Task: estimate the DFT-PBEsol result for NiZrH3 (Cmcm) (crystal structure from r2SCAN, cell edges a, c, b in order of increasing length).
Answer: a-axis ρ₀λ figure of merit in the constant-mean-free-path approximation 12.3 ×10⁻¹⁶ Ω m², ρ₀λ product along b (constant mean free path approximation) 17.2 ×10⁻¹⁶ Ω m², (ρ₀λ)_c, constant mean free path 14.3 ×10⁻¹⁶ Ω m² and resistivity-mean free path product ρλ in the constant-λ approximation (from the orientationally averaged conductivity) 14.3 ×10⁻¹⁶ Ω m²

Task: estimate the r2SCAN+rVV10 result for HfCp(NMe2)3 adsorbed on bare AlN(10-10) (coverage 0.59 per nm², reacted: split into HfC9H17N2 (on Al and N) and C2H6N (on Al), 1 Hf-N bond opened) (remark: not checked against measurements; other products may be lower).
Answer: adsorption energy with surface reaction, referenced to the gas-phase molecule (exothermic negative) -5.06 eV